Simulation summary

At the harmonic transition-state theory on RPBE//rev-vdW-DF2 level, the decomposition of adsorbed acetylacetonate into CH3CCHC(CH3)O* and O* on Al-terminated Ni2Al3(10-11) (acac: acetylacetonate) shows a log10 k_fwd (s⁻¹) at 200 °C of 9.3, a log10 k_fwd (s⁻¹) at 300 °C of 9.9, a log10 k_fwd (s⁻¹) at 400 °C of 10.3 and a log₁₀(k_−1/s⁻¹), reverse step, per site with θ = 1 for each reacting adsorbate, T = 300 °C of -2.4.

At the harmonic transition-state theory on optB88-vdW//rev-vdW-DF2 level, the reaction cyclo[CCHCHCHCH]* → cyclo[CCCHCHCH]* + H* on Si-terminated PtSi(011) (axes b < a < c) precovered with 12.7 Pt per nm² (slab area 1.58 × 10⁻¹⁴ cm² per cell) (remark: the same calculation in rev-vdW-DF2 missed its lab check on clean surfaces' barriers; the surface itself rearranges; the layer rearranges into a lower form than its reference; an adsorbed state may be short-lived; the layer has a lower arrangement that the search missed; counts from the reactant's rearranged layer; the top may be too high, as its layer is in a higher form than the reactant's; the layer is metastable) shows a log10 k_fwd (s⁻¹) at 200 °C of 3.4, a log10 k_fwd (s⁻¹) at 300 °C of 5.2 and a log10 k_fwd (s⁻¹) at 400 °C of 6.4.

According to harmonic transition-state theory on RPBE//rev-vdW-DF2, the decomposition of chemisorbed or physisorbed CH3C(CH)C(CH2)CH3 to surface-bound CH3C(CH)C(CH)CH3 and H on Al/Ru-terminated RuAl(110) has a log10 k_fwd (s⁻¹) at 200 °C of 9.0, a log10 k_fwd (s⁻¹) at 300 °C of 9.7, a log10 k_fwd (s⁻¹) at 400 °C of 10.2 and a log₁₀(k_−1/s⁻¹), reverse step, per site with θ = 1 for each reacting adsorbate, T = 300 °C of 4.8.

According to harmonic transition-state theory on optB88-vdW//rev-vdW-DF2, the reaction MoH2(cyclo[C(CHCH3)CHCHCHCH])(EtCp)* → MoH2(EtCp)* + cyclo[C(CHCH3)CHCHCHCH]* on Mo(110) (remark: the same calculation in rev-vdW-DF2 missed its lab check on barriers; an adsorbate's ring lies on the surface, and has nearly left its metal) has a log10 k_fwd (s⁻¹) at 200 °C of 11.0, a log10 k_fwd (s⁻¹) at 300 °C of 11.4 and a log10 k_fwd (s⁻¹) at 400 °C of 11.6.

According to harmonic transition-state theory on optB88-vdW//rev-vdW-DF2, the elementary step CCCHCHO* + * → CCCHCO* + H* on Rh(100) (remark: the same calculation in rev-vdW-DF2 missed its lab check on barriers) has a log10 k_fwd (s⁻¹) at 200 °C of 7.1, a log10 k_fwd (s⁻¹) at 300 °C of 8.2, a log10 k_fwd (s⁻¹) at 400 °C of 9.0 and a log₁₀(k_−1/s⁻¹), reverse step, per site with θ = 1 for each reacting adsorbate, T = 300 °C of 6.5.

At the harmonic transition-state theory on optB88-vdW//rev-vdW-DF2 level, the reaction NH3* → NH2* + H* on Si/Ti-terminated C54-TiSi2(131) (axes a < b < c) (remark: the same calculation in rev-vdW-DF2 missed its lab check on barriers) shows a log10 k_fwd (s⁻¹) at 200 °C of 3.1, a log10 k_fwd (s⁻¹) at 300 °C of 4.6, a log10 k_fwd (s⁻¹) at 400 °C of 5.8, a log₁₀(k_−1/s⁻¹), reverse step, per site with θ = 1 for each reacting adsorbate, T = 300 °C of 5.9 and a log10 γ at 300 °C, γ = reaction probability per gas-surface collision of 0.0.

At the harmonic transition-state theory on rev-vdW-DF2 level, cleavage of iodine from surface-bound SiBrI2, with SiBrI and I both staying adsorbed, on Mo5Si3(110) terminated by silicon (remark: this method missed its lab check on barriers; the saddle is mainly another motion than the bond's breaking; further bonds break past the saddle) shows a log10 k_fwd (s⁻¹) at 200 °C of 11.6, a log10 k_fwd (s⁻¹) at 300 °C of 11.8, a log10 k_fwd (s⁻¹) at 400 °C of 12.0 and a log₁₀(k_−1/s⁻¹), reverse step, per site with θ = 1 for each reacting adsorbate, T = 300 °C of 3.7.

According to harmonic transition-state theory on r²SCAN+rVV10//rev-vdW-DF2, the reaction H2* + Cl* -> HCl* + H* on aluminum/rhodium-terminated RhAl(110) precovered with 6.9 Cl/nm² (slab area 1.01 × 10⁻¹⁴ cm² per cell) (remark: the same calculation in rev-vdW-DF2 missed its lab check on clean surfaces' barriers) has a log10 of the forward reaction rate per site in s⁻¹ at unit coverages and 200 °C of 3.0, a log10 of the forward reaction rate per site in s⁻¹ at unit coverages and 300 °C of 4.7 and a log10 of the forward reaction rate per site in s⁻¹ at unit coverages and 400 °C of 5.9.

At the harmonic transition-state theory on rev-vdW-DF2 level, the decomposition of chemisorbed or physisorbed C2H4 to surface-bound CH2CH and H on Hf/N-terminated HfN(100) (remark: this method missed its lab check on barriers) shows a log10 k_fwd (s⁻¹) at 200 °C of 4.0, a log10 k_fwd (s⁻¹) at 300 °C of 5.6, a log10 k_fwd (s⁻¹) at 400 °C of 6.7, a log₁₀(k_−1/s⁻¹), reverse step, per site with θ = 1 for each reacting adsorbate, T = 300 °C of 6.9 and a log10 γ at 300 °C, γ = reaction probability per gas-surface collision of -2.1.

At the harmonic transition-state theory on optB88-vdW//rev-vdW-DF2 level, the elementary step HCOOH* ⟶ COOH* + H* on a Ru(0001) surface precovered with 2,3-dimethylbutadiene at 1.3 nm⁻² (1.59 nm² cell, dmbd: 2,3-dimethylbutadiene) (remark: the same calculation in rev-vdW-DF2 missed its lab check on clean surfaces' barriers) shows a log10 k_fwd (s⁻¹) at 200 °C of 10.3, a log10 k_fwd (s⁻¹) at 300 °C of 10.7, a log10 k_fwd (s⁻¹) at 400 °C of 10.9 and a log₁₀(k_−1/s⁻¹), reverse step, per site with θ = 1 for each reacting adsorbate, T = 300 °C of 3.0.

According to harmonic transition-state theory on r²SCAN+rVV10//rev-vdW-DF2, the reaction Ir(Me-amd)(CO)2* → Ir(CO)2* + Me-amd* on Ir(111) precovered with 5.6 NH per nm² (1.61 nm² cell, Me-amd: N,N'-dimethylacetamidinate) (remark: the same calculation in rev-vdW-DF2 missed its lab check on clean surfaces' barriers; the layer has a lower arrangement that the search missed; the layer rearranges into a higher form than its reference, and a lower one may exist; the search may have missed a lower arrangement of the layer; may be too fast, as any rise to the separated fragments isn't counted) has a log10 k_fwd (s⁻¹) at 200 °C of 9.9, a log10 k_fwd (s⁻¹) at 300 °C of 10.6, a log10 k_fwd (s⁻¹) at 400 °C of 11.1 and a decadic logarithm of the reactive sticking coefficient at 300 °C in the absence of blocking by the layer of 0.0.

According to harmonic transition-state theory on rev-vdW-DF2, the reaction Cu(Me-amd)* → Cu* + Me-amd* on Al-terminated θ-CuAl2(001) precovered with 6.2 C2H5 per nm² (1.46 nm² cell, Me-amd: N,N'-dimethylacetamidinate) (remark: this method missed its lab check on clean surfaces' barriers; the surface itself rearranges; the layer rearranges into a higher form than its reference, and a lower one may exist; the layer has a lower arrangement that the search missed; the barrier may be far too high, as the path may not begin at the reactant's lowest pose; the saddle has no imaginary mode on a rigid slab; may be too fast, as any rise to the separated fragments isn't counted) has a log10 k_fwd (s⁻¹) at 200 °C of 7.5, a log10 k_fwd (s⁻¹) at 300 °C of 8.2 and a log10 k_fwd (s⁻¹) at 400 °C of 8.7.

According to harmonic transition-state theory on rev-vdW-DF2, the reaction Ta(CH3O)(NH2)* → Ta(CH3O)(NH)* + H* on N-terminated ε-TaN(10-11) (remark: this method missed its lab check on barriers; the barrier may be too low, as DFT didn't follow the whole path) has a log10 k_fwd (s⁻¹) at 200 °C of 5.2, a log10 k_fwd (s⁻¹) at 300 °C of 6.5, a log10 k_fwd (s⁻¹) at 400 °C of 7.5 and a log₁₀(k_−1/s⁻¹), reverse step, per site with θ = 1 for each reacting adsorbate, T = 300 °C of -2.9.

At the harmonic transition-state theory on rev-vdW-DF2 level, the elementary step WO(C2H5)F3* + * → WO(C2H4)F3* + H* on W(110) (remark: this method missed its lab check on barriers) shows a log10 k_fwd (s⁻¹) at 200 °C of 6.7, a log10 k_fwd (s⁻¹) at 300 °C of 7.7, a log10 k_fwd (s⁻¹) at 400 °C of 8.5 and a log₁₀(k_−1/s⁻¹), reverse step, per site with θ = 1 for each reacting adsorbate, T = 300 °C of -0.3.

At the harmonic transition-state theory on r²SCAN+rVV10//rev-vdW-DF2 level, Ni(CH2CHCH2)2* → Ni(CH2CHCH2)(CH2CHCH)* + H* on Ni/Si-terminated NiSi(111) with 1.7 preadsorbed CH2CHCH2 per nm² (slab area 1.16 × 10⁻¹⁴ cm² per cell) (remark: the same calculation in rev-vdW-DF2 missed its lab check on clean surfaces' barriers; the layer rearranges into a higher form than its reference, and a lower one may exist; may be too fast, as any rise to the separated fragments isn't counted) shows a log10 k_fwd (s⁻¹) at 200 °C of 6.2, a log10 k_fwd (s⁻¹) at 300 °C of 7.5, a log10 k_fwd (s⁻¹) at 400 °C of 8.4 and a decadic logarithm of the reactive sticking coefficient at 300 °C in the absence of blocking by the layer of 0.0.

According to harmonic transition-state theory on optB88-vdW//rev-vdW-DF2, the decomposition of Ta(CH3)3Cl2* to Ta(CH3)3Cl* + Cl* over silicon-terminated TaSi2(10-12) with preadsorbed iodine (6.5 atoms/nm²) (slab area 1.53 × 10⁻¹⁴ cm² per cell) (remark: the same calculation in rev-vdW-DF2 missed its lab check on clean surfaces' barriers; the surface itself rearranges; an adsorbed state may be short-lived; the saddle has no imaginary mode on a rigid slab; the layer rearranges into a higher form than its reference, and a lower one may exist; the search may have missed a lower arrangement of the layer; the saddle is mainly another motion than the bond's breaking; may be too fast, as any rise to the separated fragments isn't counted) has a log10 k_fwd (s⁻¹) at 200 °C of -9.7, a log10 k_fwd (s⁻¹) at 300 °C of -6.2 and a log10 k_fwd (s⁻¹) at 400 °C of -3.9.